First-principles data

amorphous HfAl2O5, one H2 molecule, at one cell's bottleneck, in a ring of 3 Al, 2 Hf and 5 O atoms, centred 1.59 Å from the nearest atom of the undisturbed glass, closest contact H to O 1.93 Å / r2SCAN+rVV10 (remark: a learned potential made the glass; bonds of the glass change; for the intact gas, which may also react with the glass) / site-to-site jump distance across the barrier: 3.0 angstrom / net displacement of the most displaced host atom in the barrier-crossing event: 0.3 angstrom / energy barrier for that single jump from its higher-energy side at coarser settings: 0.87 eV / ΔE‡ for that one hop from the deeper to the shallower site (coarser settings): 1.12 eV
amorphous SiOₓ with x = 1.5 (modelled as Si44O66), one Ar atom, at one cell's bottleneck, in a ring of 6 Si and 6 O atoms, centred 1.95 Å from the nearest atom of the undisturbed glass, closest contact Ar to O 2.48 Å / r2SCAN+rVV10 (remark: the glass is a bond-switching model) / site-to-site jump distance across the barrier: 6.3 angstrom / net displacement of the most displaced host atom in the barrier-crossing event: 0.1 angstrom / energy barrier for that single jump from its higher-energy side at coarser settings: 2.29 eV / ΔE‡ for that one hop from the deeper to the shallower site (coarser settings): 2.43 eV
La2Si2O7 in non-crystalline form, one Ar atom, at one cell's bottleneck, in a ring of 2 La, 2 Si and 4 O atoms, centred 1.89 Å from the nearest atom of the undisturbed glass, closest contact Ar to O 2.49 Å / r2SCAN+rVV10 (remark: a learned potential made the glass; bonds of the glass change) / site-to-site jump distance across the barrier: 5.7 angstrom / net displacement of the most displaced host atom in the barrier-crossing event: 1.1 angstrom / energy barrier for that single jump from its higher-energy side at coarser settings: 1.22 eV / ΔE‡ for that one hop from the deeper to the shallower site (coarser settings): 2.37 eV
MgSiO3 in non-crystalline form, one Ne atom, at one cell's bottleneck, in a ring of 4 Mg, 1 Si and 5 O atoms, centred 2.02 Å from the nearest atom of the undisturbed glass, closest contact Ne to Mg 2.27 Å / r2SCAN+rVV10 (remark: a learned potential made the glass; bonds of the glass change; counted from a lower form of the glass) / site-to-site jump distance across the barrier: 3.5 angstrom / net displacement of the most displaced host atom in the barrier-crossing event: 1.0 angstrom / energy barrier for that single jump from its higher-energy side at coarser settings: 0.09 eV / ΔE‡ for that one hop from the deeper to the shallower site (coarser settings): 1.14 eV
amorphous hydrogenated silicon-rich nitride (SiN:H) with 13 atomic percent hydrogen (simulation cell Si52N56H16), one He atom, at one cell's bottleneck, in a ring of 6 Si and 4 N atoms, centred 1.85 Å from the nearest atom of the undisturbed glass, closest contact He to N 2.12 Å / r2SCAN+rVV10 (remark: the glass is a bond-switching model) / site-to-site jump distance across the barrier: 6.1 angstrom / net displacement of the most displaced host atom in the barrier-crossing event: 0.1 angstrom / energy barrier for that single jump from its higher-energy side at coarser settings: 0.60 eV / ΔE‡ for that one hop from the deeper to the shallower site (coarser settings): 0.80 eV
SnO2 in non-crystalline form, one H2 molecule, at one cell's bottleneck, in a ring of 4 Sn and 4 O atoms, centred 1.63 Å from the nearest atom of the undisturbed glass, closest contact H to O 1.95 Å / r2SCAN+rVV10 (remark: a learned potential made the glass; for the intact gas, which may also react with the glass; a lower path may be missing) / site-to-site jump distance across the barrier: 4.7 angstrom / net displacement of the most displaced host atom in the barrier-crossing event: 1.2 angstrom / energy barrier for that single jump from its higher-energy side at coarser settings: 0.74 eV / ΔE‡ for that one hop from the deeper to the shallower site (coarser settings): 1.20 eV
amorphous LaAlO3, one N2 molecule, at one cell's bottleneck, in a ring of 2 Al, 2 La and 4 O atoms, centred 1.54 Å from the nearest atom of the undisturbed glass, closest contact N to O 2.32 Å / r2SCAN+rVV10 (remark: a learned potential made the glass; bonds of the glass change; a lower path may be missing) / site-to-site jump distance across the barrier: 5.3 angstrom / net displacement of the most displaced host atom in the barrier-crossing event: 1.6 angstrom / energy barrier for that single jump from its higher-energy side at coarser settings: 1.45 eV / ΔE‡ for that one hop from the deeper to the shallower site (coarser settings): 2.48 eV
amorphous ZrSiO4, one H2 molecule, at one cell's bottleneck, in a ring of 3 Zr, 2 Si and 5 O atoms, centred 1.6 Å from the nearest atom of the undisturbed glass, closest contact H to O 1.98 Å / r2SCAN+rVV10 (remark: a learned potential made the glass; bonds of the glass change) / site-to-site jump distance across the barrier: 2.6 angstrom / net displacement of the most displaced host atom in the barrier-crossing event: 0.4 angstrom / energy barrier for that single jump from its higher-energy side at coarser settings: 0.27 eV / ΔE‡ for that one hop from the deeper to the shallower site (coarser settings): 0.80 eV
MgAl2O4 in non-crystalline form, one Ne atom, at one cell's bottleneck, in a ring of 4 Al, 1 Mg and 5 O atoms, centred 1.38 Å from the nearest atom of the undisturbed glass, closest contact Ne to O 2.18 Å / r2SCAN+rVV10 (remark: a learned potential made the glass; bonds of the glass change) / site-to-site jump distance across the barrier: 3.8 angstrom / net displacement of the most displaced host atom in the barrier-crossing event: 0.8 angstrom / energy barrier for that single jump from its higher-energy side at coarser settings: 0.68 eV / ΔE‡ for that one hop from the deeper to the shallower site (coarser settings): 2.17 eV
GeS2 in non-crystalline form, one CO2 molecule, single-cell bottleneck, center-to-nearest-atom distance 2.67 Å in the pristine glass, closest approach 2.88 Å between C and S / r2SCAN+rVV10 (remark: a learned potential made the glass) / site-to-site jump distance across the barrier: 3.7 angstrom / net displacement of the most displaced host atom in the barrier-crossing event: 0.6 angstrom / energy barrier for that single jump from its higher-energy side at coarser settings: 0.26 eV / ΔE‡ for that one hop from the deeper to the shallower site (coarser settings): 0.49 eV
As2Se3 in non-crystalline form, one NO molecule, single-cell bottleneck, center-to-nearest-atom distance 2.4 Å in the pristine glass, closest approach 2.61 Å between N and Se / r2SCAN+rVV10 (remark: a learned potential made the glass; the search can miss sites where the gas takes an electron or reacts) / site-to-site jump distance across the barrier: 4.3 angstrom / net displacement of the most displaced host atom in the barrier-crossing event: 0.8 angstrom / energy barrier for that single jump from its higher-energy side at coarser settings: 0.30 eV / ΔE‡ for that one hop from the deeper to the shallower site (coarser settings): 0.51 eV
WO3 in non-crystalline form, one He atom, single-cell bottleneck, center-to-nearest-atom distance 4.13 Å in the pristine glass, closest approach 4.14 Å between He and O / r2SCAN+rVV10 (remark: a learned potential made the glass; its cells are open ones, with large voids; the barrier is only a lower bound for its path; a lower path may be missing; the top is approximate, as no saddle converged) / site-to-site jump distance across the barrier: 1.5 angstrom / net displacement of the most displaced host atom in the barrier-crossing event: 0.0 angstrom / energy barrier for that single jump from its higher-energy side at coarser settings: 0.00 eV / ΔE‡ for that one hop from the deeper to the shallower site (coarser settings): 0.00 eV